Formula & Case & Method & Remark & Result \\
\hline
Al–Cl bond cleavage in adsorbed AlCl on Mo(110), leaving Al* and Cl* & - & RPBE//rev-vdW-DF2 & - & intrinsic activation energy of the surface step, from the adsorbed reactant 0.59 eV; energy of the activated complex relative to the reactant in the gas phase -1.81 eV \\
non-crystalline In–Ga–Zn oxide with [In]:[Ga]:[Zn] = 1:3:2 & O atom (of a hydroxyl; neighbours Zn at 1.98 Å (which has 5 O), In at 2.15 Å (6 O); H at 0.982 Å; 0.98 Å from the defect) at interstitial H (charge -1; as a hydroxyl; nearest metals Zn at 2.4 Å, In at 2.7 Å, In at 2.8 Å, Ga at 2.8 Å and Ga at 3.0 Å) & HSE06 on r2SCAN geometries & such values missed their lab check; a learned potential made the glass; it may ionize in a larger cell; metals trap two of the electrons, and in HSE06 such forms are almost never as stable as charge +1 & ¹⁷O C_Q 5.73 MHz; asymmetry parameter η of the electric field gradient tensor 0.71 \\
wurtzite GaN alloyed with Sc at 16.7% of cation sites, with Sc filling contiguous (0001) planes in turn & stress-free, Ga40Sc8N48 cell & HSE06 on r2SCAN+rVV10 geometries & this method missed its lab check & calculated VBM–CBM gap (counting any defect levels) 3.40 eV \\
gas-phase reaction Ge(hmds)2 + HF → GeF(hmds) + SiMe3(NHSiMe3) & hmds: bis(trimethylsilyl)amido & PBE0-D3(BJ) & not checked against measurements & reaction enthalpy change, ΔH_rxn (298 K) -77.9 kJ mol⁻¹; entropy change of the reaction at 298 K and 1 bar 88 J/(mol K) \\
amorphous InGaZnO4 generated with a cooling rate of 3 K/ps & O atom (bonded to 1 Ga and 3 Zn; 3.39 Å from the defect) at interstitial H (charge -1; as H on metal; nearest metals Zn at 1.6 Å, Zn at 1.7 Å, Ga at 2.7 Å, In at 2.9 Å and In at 3.3 Å) & DFT (r2SCAN) & not checked against measurements; a learned potential made the glass; usually not the lowest form at this charge; without the cell's charged background, about 0.2 eV higher per unit of positive charge; with the core hole its sign may differ & O 1s XPS binding energy shift (initial-state approximation) referenced to the mean of all O sites in the defect-free film 0.23 eV; O 1s binding energy shift in the initial-state approximation, relative to the same atom without the defect 0.02 eV \\
single gas-phase pair of neutral Sn and Pb atoms & lowest electronic state found, head-on collision, by centre-of-mass energy & scalar-relativistic PBE0 & not checked against measurements; lacks spin-orbit coupling, which matters here & r_min(E = 1 eV) 2.121 Å; r_min(E = 3 eV) 2.009 Å; r_min(E = 10 eV) 1.799 Å; r_min(E = 30 eV) 1.561 Å; r_min(E = 100 eV) 1.285 Å \\
Sn-doped, O-deficient polar orthorhombic Pca2_1 HfO2 with Sn on 3.12% of cation sites and uncompensated vacancies on 1.56% of O sites & stress-free, one quasi-random Hf31SnO63 cell, uniform polarization reversal through the tetragonal structure & r2SCAN+rVV10 & this method missed its lab check; real films switch at far lower fields & ideal coercive field from the steepest point of the switching energy profile, forward 15.9 MV/cm; backward-switching intrinsic Ec, from the steepest gradient of the energy–polarization path 12.4 MV/cm \\
non-crystalline In–Ga–Zn oxide with [In]:[Ga]:[Zn] = 2:1:2 & O atom (neighbours In at 2.06 Å (which has 4 O), In at 2.09 Å (5 O), In at 2.25 Å (6 O), In at 2.54 Å (7 O); 2.5 Å from the defect) at an O vacancy holding one H (charge +1; as H on metal; the missing O was bonded to 3 In; nearest metals In at 2.1 Å, In at 2.1 Å, In at 2.6 Å, In at 3.3 Å and Zn at 3.5 Å) & LAK on r2SCAN geometries & such values missed their lab check; a learned potential made the glass & ¹⁷O C_Q 2.65 MHz; asymmetry parameter η of the electric field gradient tensor 0.43 \\
initial complex of TaBr5 with AlCl3 on the gas-phase ligand-exchange pathway to TaBr4Cl + AlBrCl2 & singlet & PW6B95-D3(BJ)//ωB97X-D3(BJ) & not checked against measurements & enthalpy relative to the separated reactants at 298 K -59.8 kJ mol⁻¹ \\
AlH2Cl adsorbed on W(110) & - & detailed balance with unit sticking on rev-vdW-DF2 & this method missed its lab check on binding energies; some starts fell apart, so it may be short-lived & base-10 logarithm of the desorption rate constant in s⁻¹ at 200 °C -18.6; base-10 logarithm of the desorption rate constant in s⁻¹ at 300 °C -12.5; base-10 logarithm of the desorption rate constant in s⁻¹ at 400 °C -8.2 \\
CH3CHC* -> CH2CHC* + H* on γ-TiAl(110) with Al termination & - & rev-vdW-DF2 & not checked against measurements & reaction energy with each species adsorbed separately -0.02 eV \\
SiF2 adsorbed on Ir(211) & - & optB88-vdW//rev-vdW-DF2 & the same calculation in rev-vdW-DF2 missed its lab check & Ead (negative = bound) -3.32 eV; formation energy (gas-phase references: HF, SiH4, H2) -4.52 eV \\